| Crystal | Symmetry | System | Method | Result |
|---|---|---|---|---|
| Si3CGe2 | Imm2 | Ga substituting for Si (next to 2 C), under +1.6% of biaxial strain in the (001) plane (on the ordered crystal's own axes), 16.7% Ga | DFT-PBEsol | DOS near EF (about ±0.4 eV) 0.197 states/eV per atom |
| LiDyS2(11-20) | R-3m | 3.9-Å-thick slab | DFT-PBE | E_surf 0.65 J m-2 |